Computed values

AlNi2In (P63/mmc) by r2SCAN meta-GGA -> ΔHf -0.36 eV/atom
Mg2CdZnS4 (R3m) by GGA-PBEsol -> orientationally averaged effective hole mass (harmonic average) 0.545 mₑ, Voigt–Reuss–Hill shear modulus 20.01 GPa, Young's modulus E in the Hill approximation 54.22 GPa, stiffness matrix element C11 94.77 GPa, stiffness matrix element C12 47.44 GPa
RhCuTe4 (P2/m) by GGA-PBEsol (remark: without LO-TO splitting) -> top zone-centre optical mode 213 1/cm
K2NaLiSSe (Pmm2), +1% biaxial strain in the (100) plane by GGA-PBEsol (remark: without LO-TO splitting) -> top zone-centre optical mode 295 1/cm